r2SCAN+rVV10 predicts that EtSH adsorbed on hydroxylated wurtzite ZnO(10-10), with 3.0 terminal OH, 3.0 bridging OH and 3.0 H2O per nm² (non-dissociative adsorption, θ = 0.75 nm⁻²) (remark: at best metastable, as a reacted form is lower in r2SCAN+rVV10) has a minimum H-bond length, adsorbate S-H···O (H···acceptor distance) of 2.28 Å. RPBE predicts that Ti at the coincidence boundary between Mo (110) and hexagonal wurtzite AlN (000-1) terminated by N (solute coverage 1 atom per 0.84 nm², 6:5 coincidence cell, 19.5° rotation, AlN strained 1.4% and -0.6%) (remark: the same calculation in r2SCAN missed its lab check; an idealized interface, with no sites tried inside the AlN) has a Δ(2γ_int) per solute atom in the Rice-Wang model, solute on the Mo fracture surface (negative = embrittling) of 0.49 eV. r2SCAN+rVV10 gives the reaction Si-O + HF → Si-F + H-O of one molecule with one Si-O bond in fluorosilicate glass (SiOF) with 7% F (modelled as Si36F8O68) (at one 1.62 Å bond picked as typical, with the attacked Si bonded to 4 O, and the leaving O to 2 Si at an angle of 150° to the bond, at the transition state) (remark: the glass is a bond-switching model) a Bader atomic charge Q of the attacked silicon centre of 3.28 e, an AIM charge on the departing oxygen atom of -1.55 e, a Bader charge of the molecule-derived F of -0.80 e and a partial charge (Bader) on the transferred H of 0.68 e. ωB97M-V//ωB97X-D3(BJ) gives the Co(CO) + CO dissociation channel of the isolated Co(CO)2 molecule (remark: not checked against measurements; the double hybrid and the other functionals disagree; spin-contaminated) a ΔE_diss(0 K) of 1.59 eV. DFT-r2SCAN predicts that an O atom (bonded to 1 In, 1 Ga and 1 Zn; 3.78 Å from the defect) at interstitial H (charge +1; as a hydroxyl; nearest metals Ga at 2.4 Å, Zn at 2.5 Å, In at 2.7 Å, Ga at 2.8 Å and In at 3.1 Å) in InGaZnO4 (amorphous) (remark: such values missed their lab check; a learned potential made the glass) has a C_Q(¹⁷O) of -5.60 MHz and an asymmetry η_Q of the quadrupole coupling tensor of 0.86. DFT-r2SCAN gives an In atom (bonded to 6 O at 2.07 to 2.38 Å) in In-Ga-Zn oxide (amorphous, 1:1:2 metal atomic ratio) (pristine structure from quench run 6) (remark: such values missed their lab check, which had only other elements; a learned potential made the glass) a ¹¹⁵In NQCC (C_Q) of -267 MHz and an asymmetry η_Q of the quadrupole coupling tensor of 0.88. transition-state theory on r2SCAN+rVV10 gives the reaction O-H* + SiH3(NSi2H6) → O-SiH3* + disilazane (first ligand exchange) on OH-covered a-SiO2 with 4.1 OH nm⁻² (lateral cell area of 1.45 nm²) (remark: this method missed its lab check on barriers; one patch of a glass that a learned potential made) a log rate (base 10, s⁻¹ per free site) with the gas at 1 Torr as the initial state, at 100 °C of 0.3, a log rate (base 10, s⁻¹ per free site) with the gas at 1 Torr as the initial state, at 200 °C of 0.1, a log rate (base 10, s⁻¹ per free site) with the gas at 1 Torr as the initial state, at 300 °C of -0.1, a log rate (base 10, s⁻¹ per free site) with the gas at 1 Torr as the initial state, at 400 °C of -0.1, a log10 of the surface reaction rate constant in s⁻¹, starting from the adsorbed state, at 100 °C of 4.3 and a log10 of the surface reaction rate constant in s⁻¹, starting from the adsorbed state, at 200 °C of 5.7. DFT-HSE06 predicts that Au on Si's site in 4H-SiC [P63mc] (on the hexagonal site of Si, net spin 2 μB at charge -1 and 1 μB at charge -2) (remark: such values missed their lab check) has a 0 K emission peak width (FWHM) for capture of a CBM electron by the -1 charge state of 0.30 eV and a luminescence band width at 0 K for capture of a hole by the defect with charge -2 of 0.31 eV. PBEsol ΔSCF on r2SCAN geometries gives C substituting for B (C_{B}) in c-boron nitride (charge +1, atom: C with 4 N at 1.51 Å, part of the defect) (remark: such values missed their lab check) a ΔE_B(C 1s) relative to C_N (q = -1) of 9.39 eV. DFT-HSE06 predicts that O on F's site in CaF2 [Fm-3m] has a distance between O and its nearest neighbor Ca in the -1 charge state of 2.21 Å and a distance of the O atom from the lattice site, charge -1 of 0.00 Å. optB88-vdW//rev-vdW-DF2 gives the reaction Co(acac)2(g) + 2 SiH4(g) → CoSi2(s) + 3 C2H2(g) + 4 CO(g) + 8 H2(g) (acac: acetylacetonate) (remark: this method missed its lab check, putting depositions too far uphill) a ΔE_rxn (electronic) of 11.39 eV, a Gibbs free energy of reaction at 200 °C and 1 bar partial pressure of each gas of 1.92 eV, a Gibbs free energy of reaction at 300 °C and 1 bar partial pressure of each gas of 0.26 eV and a Gibbs free energy of reaction at 400 °C and 1 bar partial pressure of each gas of -1.42 eV. r2SCAN ΔSCF on r2SCAN+rVV10 geometries predicts that a surface Zr atom (bonded to 6 O, and to O of the adsorbate; 1.4 Å below the adsorbate-free surface's top heavy atom; one of 2 alike) beside reacted hexafluoroacetylacetone (enol) (split into C5HF6O2 (on Zr) and H (on O)) on bare monoclinic ZrO2(-111) (coverage 0.75 per nm²) (remark: its lab check passed, but had no case like this; other products may be lower; less sure for a transition metal in a compound) has a zirconium 3d5/2 core-electron binding energy shift (ΔCEBE) from the same level in the substrate of 0.11 eV, a Zr 3d5/2 initial-state shift vs. the substrate line of 0.06 eV and a final-state relaxation term in BE(Zr 3d5/2) − BE(substrate Zr 3d5/2) of 0.05 eV. ωB97M(2)//PBE0-D3(BJ) gives the gas-phase reaction In(iPr-fmd)3 + NH3 → In(NH2)(iPr-fmd)2 + HiPr-fmd (iPr-fmd: N,N'-diisopropylformamidinato) (remark: not checked against measurements; the saddle lies below the separated products; the barrier from the reactants' complex may be much higher) an enthalpy of activation at 298 K (one step, relative to separated reactants) of 4.4 kJ/mol. DFT (LDA) gives cubic zinc-blende GaN with 16.7% of the cations substituted by Zn and 16.7% by Hf (unstressed, disorder represented by a single Ga32Zn8Hf8N48 quasirandom cell) (remark: not checked against measurements) a ΔE relative to wurtzite of 5.8 meV per formula unit. HSE06 on r2SCAN geometries gives an O atom (neighbours Zn at 1.97 Å (which has 4 O), Zn at 2.05 Å (4 O), In at 2.15 Å (4 O), In at 2.21 Å (6 O); 3.51 Å from the defect) at an O vacancy (charge +1; the missing O was bonded to 1 In and 3 Zn; nearest metals In at 1.9 Å, Zn at 2.0 Å, Zn at 2.1 Å, Zn at 2.3 Å and Zn at 3.4 Å) in amorphous In-Zn-O with In:Zn = 1:3 (remark: not checked against measurements; a learned potential made the glass; it may ionize in a larger cell; this form is never the stable one in HSE06) an A_iso(¹⁷O) of -32.5 MHz, an oxygen-17 principal hyperfine parameter A of smallest magnitude of -25.5 MHz, a ¹⁷O hyperfine coupling A_yy (intermediate-magnitude principal value) of -25.7 MHz and a principal ¹⁷O HFCC (largest in magnitude) of -46.4 MHz. r2SCAN-D4//ωB97X-D3(BJ) predicts that the gas-phase reaction e + AlH(AsH3) → AsH3⁺ + AlH + 2e (remark: not checked against measurements; the neutral has a lower form) has a thermochemical threshold E_th(0 K) of 9.98 eV.